First-principles data

LiNdGe [P-62m] was studied in DFT-r2SCAN, where its ⟨V_Bader⟩(Li) equals 3.9 Å3, its ⟨V_Bader⟩(Nd) equals 23.1 Å3 and its ⟨V_Bader⟩(Ge) equals 40.3 Å3. CaBi3S6 [P21/m] was studied in r2SCAN+rVV10, where its ⟨V_Bader⟩(Ca) equals 13.5 Å3, its ⟨V_Bader⟩(Bi) equals 21.7 Å3 and its ⟨V_Bader⟩(S) equals 28.7 Å3. Within DFT-r2SCAN, LaYRu2Sn2 [Cm] is found to have a ⟨V_Bader⟩(La) of 22.5 Å3, a ⟨V_Bader⟩(Y) of 17.0 Å3, a ⟨V_Bader⟩(Ru) of 23.4 Å3 and a ⟨V_Bader⟩(Sn) of 26.8 Å3. V3S [P42/nbc] was studied in DFT-r2SCAN, where its ⟨V_Bader⟩(V) equals 11.3 Å3 and its ⟨V_Bader⟩(S) equals 16.0 Å3. Ba2Mg(BO3)2 [R-3m] was studied in DFT-r2SCAN, where its ⟨V_Bader⟩(Ba) equals 21.6 Å3, its ⟨V_Bader⟩(Mg) equals 4.7 Å3, its ⟨V_Bader⟩(B) equals 1.6 Å3 and its ⟨V_Bader⟩(O) equals 14.3 Å3. Cs2CuPS4 [Fddd] was studied in r2SCAN+rVV10, where its ⟨V_Bader⟩(Cs) equals 38.0 Å3, its ⟨V_Bader⟩(Cu) equals 14.8 Å3, its ⟨V_Bader⟩(P) equals 10.2 Å3 and its ⟨V_Bader⟩(S) equals 31.7 Å3. Ba4Sr4Ca3 [C2/m] was studied in DFT-r2SCAN, where its ⟨V_Bader⟩(Ba) equals 51.6 Å3, its ⟨V_Bader⟩(Sr) equals 53.1 Å3 and its ⟨V_Bader⟩(Ca) equals 66.5 Å3. Within r2SCAN+U, Ba2NiTaO6 [Fm-3m] is found to have a ⟨V_Bader⟩(Ba) of 20.6 Å3, a ⟨V_Bader⟩(Ni) of 8.2 Å3, a ⟨V_Bader⟩(Ta) of 8.9 Å3 and a ⟨V_Bader⟩(O) of 12.1 Å3.